First-principles data

PBE predicts that MgH4O2Cl2 (C2/m) (+2.25% shear strain between [001] and [010]) has an average nearest-neighbor distance of 1.370 Å, a minimum first-shell distance around Cl of 2.189 Å and a d_max from Cl to its first coordination shell of 2.224 Å.
CHGNet 0.3.0 (machine-learned potential) predicts that MnCsI3 (P6_3/mmc) (-2.4% biaxial strain in the (0001) plane) has an E_strained − E_unstrained of 2.632 meV atom⁻¹ and an average in-plane stress (σxx + σyy)/2 (tensile > 0) of -0.446 GPa.